Computed values

Compound & Symmetry & System & Method & Remark & Calculated band gap [eV] \\
\hline
Ag1 Mg1 Sn1 (110) surface & F-43m & 13.7 Å thick film & HSE06 & - & 0.00 \\
Mg1 Sr2 Zn1 & - & slab model of the (110) surface, around 14 Å in thickness, indices relative to the ordered structure's axes & HSE06 & - & 0.00 \\
Ca1 Rh1 Sn2 & - & slab model of the (001) surface, roughly 15 Å in thickness, outermost Sn sites occupied by Pb & SCAN+rVV10 & - & 0.00 \\
Sr2AsI & - & (11-20) film, about 9 Å thick (on the ordered crystal's own axes) & HSE06 & - & 1.71 \\
Ge3 Ti4 W1 (101) surface & I4/mcm & 11.3 Å thick film & HSE12s & - & 0.00 \\
Ca1 O3 Zr1 & R-3 & - & LDA & - & 4.75 \\
Sr2Sc2O5 & C2/m & - & HISS & - & 6.04 \\
Ag1 Ge2 Pd1 Pt4 & Cm & - & MGGAC & - & 0.00 \\
BaRh2F12 & P-1 & sheet, 2 layers & r²SCAN & - & 0.29 \\
SrMgIn3 & I-4m2 & (100) surface, 9.3 Å film & HISS & - & 0.00 \\
Hg1 S3 Se1 Zn3 (11-20) surface & R3m & 3.9 Å thick film & HSE06 & - & 3.16 \\
NaCl-type ErS (001) surface & - & 10.9 Å thick film & PBEsol & not the ground state & 0.00 \\
Pd3 Rh1 (100) surface & I4/mmm & 7.7 Å thick film & LDA & - & 0.00 \\
Cs3 F1 O4 S1 & P-43m & - & AM05 & - & 4.62 \\
MgRh2Al & P4/mmm & (110) surface, 6.4 Å film & SCAN+rVV10 & - & 0.00 \\
Ti3 W4 & - & slab model of the (0001) surface, ~13 Å slab cut parallel to {111} of the cubic parent structure, with Re occupying the outermost W sites & r²SCAN & - & 0.00 \\
FeCoNi4 & Pmm2 & - & HSE06 & - & 0.00 \\
As2 Ge1 Te4 & C2/m & - & HSE06 & - & 0.45 \\
Br6 Co1 Mg2 & P-31m & 2D form, number of layers: 1 & rev-vdW-DF2 & - & 0.32 \\
Al1 Ga1 S1 Se2 (010) surface & Cc & 17.2 Å thick film & HSE06 & - & 3.04 \\
N2 V1 Zr1 & P4/mmm & - & v2-sregTM & - & 0.00 \\
Mg1 Pd4 Sn2 Y1 (10-10) surface & R-3m & 6.7 Å thick film & HISS & - & 0.00 \\
Al4 Co3 Pt1 & Im-3m & - & HSE12s & - & 0.00 \\
Co2NiSi3 & - & (11-20) film, about 8 Å thick ({110} on the underlying cubic axes), with Mn for the outermost Co & HSE03+SOC & - & 0.00 \\